Simulation summary

N on Si's site with added H near the interface of SiO2 on Si0.75Ge0.25(001) strained to Si, 3.8 Å into the Si0.75Ge0.25 from interface 1
functional: HSE06
remark: one site in one model; the passivant doesn't stay bonded at the defect; not checked against measurements
Eb (>0 bound) vs. interstitial H at 8.3 Å in Si0.75Ge0.25, EF = E_VBM(Si0.75Ge0.25): 1.82 eV
binding energy (positive if bound) relative to interstitial H 8.3 Å into the Si0.75Ge0.25, Fermi level at mid-gap of Si0.75Ge0.25: 2.26 eV
binding energy (positive if bound) relative to interstitial H 8.3 Å into the Si0.75Ge0.25, Fermi level at the CBM of Si0.75Ge0.25: 1.34 eV

N on Si's site with added H near the interface of pseudomorphic Si0.75Ge0.25 on Si(001), 3.1 Å into the Si0.75Ge0.25 from interface 1
functional: HSE06
remark: one site in one model; not checked against measurements
Eb (>0 bound) vs. interstitial H at 8.3 Å in Si0.75Ge0.25, EF = E_VBM(Si0.75Ge0.25): 1.69 eV
binding energy (positive if bound) relative to interstitial H 8.3 Å into the Si0.75Ge0.25, Fermi level at mid-gap of Si0.75Ge0.25: 2.25 eV
binding energy (positive if bound) relative to interstitial H 8.3 Å into the Si0.75Ge0.25, Fermi level at the CBM of Si0.75Ge0.25: 1.48 eV